Relaxed structures from a DFT study of N on O's site next to a vacancy of Mg in MgO (Fm-3m)

They can include metastable forms, forms that only their symmetry keeps from distorting, and reference structures, such as a clean host or a free molecule. Many lattices were held, and may come from another functional. Learned potentials proposed many of the starting structures, and made any amorphous part.

A supercell with the defect (79 Mg, 1 N and 79 O atoms, net moment 1 μB), relaxed in HSE06:
159
Lattice="4.2038 8.4076 -8.4076 8.4076 8.4076 4.2038 8.4076 -8.4076 4.2038" pbc="T T T"
Mg 4.197 8.347 -8.355
N 5.728 5.976 -6.306
O 8.345 8.353 -6.298
Mg 6.203 8.487 -6.304
Mg 8.4 10.515 -6.297
O 8.419 12.61 -6.293
O 8.409 2.097 -4.215
Mg 10.527 2.087 -4.192
O 6.337 4.166 -4.181
Mg 8.418 4.198 -4.175
O 10.509 4.208 -4.209
Mg 4.247 4.326 -4.162
Mg 6.204 6.287 -4.171
O 8.373 6.297 -4.244
Mg 10.52 6.301 -4.197
O 12.605 6.303 -4.201
O 6.297 8.391 -4.227
Mg 8.382 8.401 -4.212
O 10.508 8.414 -4.202
O 8.412 10.514 -4.201
Mg 10.522 10.538 -4.193
O 10.553 12.626 -4.156
O 12.622 10.563 -4.142
O 4.182 6.328 -3.987
Mg 10.571 -0.062 -2.103
Mg 6.294 0.005 -2.091
O 8.377 0.014 -2.1
O 12.608 0.142 -2.102
O 2.116 2.112 -2.115
Mg 4.2 2.114 -2.094
O 6.294 2.094 -2.093
Mg 8.417 2.085 -2.098
O 10.492 2.118 -2.105
Mg 12.59 2.131 -2.101
O 14.725 2.132 -2.097
O 4.208 4.188 -2.072
Mg 6.31 4.197 -2.082
O 8.408 4.203 -2.099
Mg 10.504 4.199 -2.1
O 12.607 4.213 -2.104
Mg 14.715 4.209 -2.1
O 6.321 6.305 -2.076
Mg 8.392 6.304 -2.106
O 10.496 6.305 -2.114
Mg 12.609 6.29 -2.103
O 14.711 6.302 -2.103
Mg 16.829 6.304 -2.092
O 8.411 8.419 -2.117
Mg 10.492 8.392 -2.11
O 12.605 8.367 -2.107
Mg 14.733 8.376 -2.099
O 16.818 8.406 -2.099
Mg 12.618 10.343 -2.104
Mg 8.395 10.516 -2.111
O 14.696 10.478 -2.101
O 10.565 10.575 -2.108
Mg 14.899 12.424 -2.1
Mg 10.374 12.712 -2.105
O 13.152 13.367 -2.102
Mg 10.575 -2.086 -0.058
Mg 12.6 -0.062 -0.054
O 12.625 10.565 -0.063
O 10.556 12.628 -0.052
Mg 6.311 -2.098 -0.001
O 8.388 -2.1 0.013
O 2.093 -0.015 0.023
Mg 4.174 -0.009 0.013
O 6.285 -0.005 0.019
Mg 8.416 -0.004 -0.006
O 10.503 0.002 0
Mg 2.089 2.109 -0.001
O 4.197 2.09 0.017
Mg 6.302 2.097 0.007
O 8.4 2.095 0.001
Mg 10.516 2.088 -0.012
O 12.609 2.119 0.013
Mg 14.694 2.108 0.002
Mg 4.205 4.199 0.014
O 6.306 4.195 0.006
Mg 8.411 4.194 -0.006
O 10.51 4.204 -0.007
Mg 12.607 4.202 0
O 14.706 4.209 0
Mg 16.801 4.222 -0.007
Mg 6.304 6.308 0
O 8.414 6.312 -0.019
Mg 10.509 6.303 -0.01
O 12.608 6.305 -0.005
Mg 14.706 6.305 0
O 16.792 6.306 -0.011
Mg 8.41 8.426 -0.013
O 10.521 8.426 -0.024
Mg 12.607 8.389 0.011
O 14.697 8.409 -0.001
Mg 16.827 8.394 0.015
O 18.916 8.411 -0.003
Mg 10.527 10.542 -0.015
Mg 14.716 10.496 0.029
Mg 18.984 6.321 0.054
Mg 8.397 6.326 2.036
O 4.235 -4.197 2.105
Mg 6.334 -4.221 2.103
O 8.42 -4.205 2.087
Mg 10.522 -4.186 2.1
Mg 4.322 -2.113 2.106
O 6.327 -2.1 2.11
Mg 8.426 -2.099 2.093
O 10.485 -2.102 2.132
Mg 6.316 0.012 2.107
O 8.405 0.016 2.115
Mg 10.52 -0.009 2.091
O 12.609 0.024 2.136
Mg 14.695 -0.002 2.099
O 6.301 2.1 2.12
Mg 8.412 2.113 2.098
O 10.504 2.095 2.098
Mg 12.608 2.089 2.091
O 14.711 2.098 2.098
Mg 6.316 4.22 2.105
O 8.413 4.187 2.075
Mg 10.516 4.197 2.08
O 12.614 4.207 2.101
Mg 14.7 4.204 2.098
O 16.769 4.197 2.098
O 6.288 6.304 2.073
O 10.527 6.307 2.07
Mg 12.595 6.307 2.105
O 14.686 6.313 2.112
Mg 16.778 6.337 2.101
O 18.769 6.305 2.1
O 8.418 8.437 2.062
Mg 10.494 8.412 2.097
O 12.599 8.417 2.101
Mg 12.594 -2.082 2.166
O 8.387 6.329 3.985
O 8.413 -6.287 4.186
Mg 8.413 -4.206 4.198
O 10.512 -4.202 4.209
Mg 10.504 -2.105 4.21
O 12.605 -2.1 4.219
Mg 8.411 -0.019 4.19
O 10.5 0.004 4.213
Mg 12.616 0.005 4.209
O 14.719 0.008 4.201
Mg 10.512 2.09 4.176
O 12.614 2.106 4.221
Mg 14.719 2.101 4.197
O 16.83 2.123 4.183
O 10.539 4.168 4.181
Mg 12.618 4.202 4.179
O 14.706 4.208 4.207
Mg 16.809 4.221 4.204
Mg 8.451 4.326 4.162
Mg 10.409 6.29 4.171
O 12.571 6.298 4.25
Mg 14.737 -0.015 6.311
Mg 12.666 2.053 6.311
O 14.724 2.101 6.301
Mg 16.827 2.096 6.305
